Computed values

gaseous RuCl4, name: ruthenium tetrachloride by binary-encounter-Bethe (BEB) theory on Hartree-Fock orbitals with an ωB97M-V threshold (remark: not checked against measurements; Hartree-Fock's electronic state may differ from DFT's; a ground state's spin is unsure) -> k_ion (Maxwellian electrons, k_BT = 2 eV) 3e-16 m³/s, k_ion (Maxwellian electrons, k_BT = 3 eV) 2.7e-15 m³/s, k_ion (Maxwellian electrons, k_BT = 5 eV) 1.9e-14 m³/s, k_ion (Maxwellian electrons, k_BT = 10 eV) 1.1e-13 m³/s
gaseous HfCpBr2, name: dibromo(cyclopentadienyl)hafnium by binary-encounter-Bethe (BEB) theory on Hartree-Fock orbitals with an ωB97M-V threshold (remark: not checked against measurements; Hartree-Fock's electronic state may differ from DFT's) -> k_ion (Maxwellian electrons, k_BT = 2 eV) 1.1e-15 m³/s, k_ion (Maxwellian electrons, k_BT = 3 eV) 7.1e-15 m³/s, k_ion (Maxwellian electrons, k_BT = 5 eV) 3.9e-14 m³/s, k_ion (Maxwellian electrons, k_BT = 10 eV) 1.8e-13 m³/s
gaseous SiH2BrI, name: bromoiodosilane by binary-encounter-Bethe (BEB) theory on Hartree-Fock orbitals with an ωB97M-V threshold (remark: not checked against measurements) -> k_ion (Maxwellian electrons, k_BT = 2 eV) 5.2e-16 m³/s, k_ion (Maxwellian electrons, k_BT = 3 eV) 4e-15 m³/s, k_ion (Maxwellian electrons, k_BT = 5 eV) 2.4e-14 m³/s, k_ion (Maxwellian electrons, k_BT = 10 eV) 1.1e-13 m³/s
gaseous VH2, name: vanadium dihydride by binary-encounter-Bethe (BEB) theory on Hartree-Fock orbitals with an ωB97M-V threshold (remark: not checked against measurements; its ionization threshold is unsure; Hartree-Fock's electronic state may differ from DFT's) -> k_ion (Maxwellian electrons, k_BT = 2 eV) 5.8e-16 m³/s, k_ion (Maxwellian electrons, k_BT = 3 eV) 3.3e-15 m³/s, k_ion (Maxwellian electrons, k_BT = 5 eV) 1.5e-14 m³/s, k_ion (Maxwellian electrons, k_BT = 10 eV) 5.8e-14 m³/s
gaseous SnH(SiH3), name: hydrido(silyl)tin by binary-encounter-Bethe (BEB) theory on Hartree-Fock orbitals with an ωB97M-V threshold (remark: not checked against measurements) -> k_ion (Maxwellian electrons, k_BT = 2 eV) 7.7e-16 m³/s, k_ion (Maxwellian electrons, k_BT = 3 eV) 4.7e-15 m³/s, k_ion (Maxwellian electrons, k_BT = 5 eV) 2.3e-14 m³/s, k_ion (Maxwellian electrons, k_BT = 10 eV) 9.4e-14 m³/s
gaseous Bi(SiH3)2, name: bis(silyl)bismuth by binary-encounter-Bethe (BEB) theory on Hartree-Fock orbitals with an ωB97M-V threshold (remark: not checked against measurements) -> k_ion (Maxwellian electrons, k_BT = 2 eV) 1.1e-15 m³/s, k_ion (Maxwellian electrons, k_BT = 3 eV) 6.4e-15 m³/s, k_ion (Maxwellian electrons, k_BT = 5 eV) 3.2e-14 m³/s, k_ion (Maxwellian electrons, k_BT = 10 eV) 1.3e-13 m³/s
gaseous SiCp, name: (cyclopentadienyl)silicon by binary-encounter-Bethe (BEB) theory on Hartree-Fock orbitals with an ωB97M-V threshold (remark: not checked against measurements) -> k_ion (Maxwellian electrons, k_BT = 2 eV) 2.1e-15 m³/s, k_ion (Maxwellian electrons, k_BT = 3 eV) 8.8e-15 m³/s, k_ion (Maxwellian electrons, k_BT = 5 eV) 3.5e-14 m³/s, k_ion (Maxwellian electrons, k_BT = 10 eV) 1.3e-13 m³/s
gaseous Te(OH), name: hydroxotellurium by binary-encounter-Bethe (BEB) theory on Hartree-Fock orbitals with an ωB97M-V threshold (remark: not checked against measurements) -> k_ion (Maxwellian electrons, k_BT = 2 eV) 4.9e-16 m³/s, k_ion (Maxwellian electrons, k_BT = 3 eV) 2.9e-15 m³/s, k_ion (Maxwellian electrons, k_BT = 5 eV) 1.4e-14 m³/s, k_ion (Maxwellian electrons, k_BT = 10 eV) 5.9e-14 m³/s
gaseous Zr(NCO)4, name: tetrakis(isocyanato)zirconium by binary-encounter-Bethe (BEB) theory on Hartree-Fock orbitals with an ωB97M-V threshold (remark: not checked against measurements; Hartree-Fock's electronic state may differ from DFT's) -> k_ion (Maxwellian electrons, k_BT = 2 eV) 1.9e-16 m³/s, k_ion (Maxwellian electrons, k_BT = 3 eV) 1.9e-15 m³/s, k_ion (Maxwellian electrons, k_BT = 5 eV) 1.6e-14 m³/s, k_ion (Maxwellian electrons, k_BT = 10 eV) 9.9e-14 m³/s
gaseous MnBr, name: manganese monobromide by binary-encounter-Bethe (BEB) theory on Hartree-Fock orbitals with an ωB97M-V threshold (remark: not checked against measurements; Hartree-Fock's electronic state may differ from DFT's) -> k_ion (Maxwellian electrons, k_BT = 2 eV) 6.5e-16 m³/s, k_ion (Maxwellian electrons, k_BT = 3 eV) 3.9e-15 m³/s, k_ion (Maxwellian electrons, k_BT = 5 eV) 1.9e-14 m³/s, k_ion (Maxwellian electrons, k_BT = 10 eV) 7.7e-14 m³/s
gaseous GeH3(OtBu), name: (tert-butoxy)germane by binary-encounter-Bethe (BEB) theory on Hartree-Fock orbitals with an ωB97M-V threshold (remark: not checked against measurements) -> k_ion (Maxwellian electrons, k_BT = 2 eV) 2.4e-16 m³/s, k_ion (Maxwellian electrons, k_BT = 3 eV) 2.3e-15 m³/s, k_ion (Maxwellian electrons, k_BT = 5 eV) 1.7e-14 m³/s, k_ion (Maxwellian electrons, k_BT = 10 eV) 1e-13 m³/s
gaseous SnF3(OH), name: trifluoro(hydroxo)tin by binary-encounter-Bethe (BEB) theory on Hartree-Fock orbitals with an ωB97M-V threshold (remark: not checked against measurements) -> k_ion (Maxwellian electrons, k_BT = 2 eV) 1.7e-17 m³/s, k_ion (Maxwellian electrons, k_BT = 3 eV) 2.8e-16 m³/s, k_ion (Maxwellian electrons, k_BT = 5 eV) 3.4e-15 m³/s, k_ion (Maxwellian electrons, k_BT = 10 eV) 2.8e-14 m³/s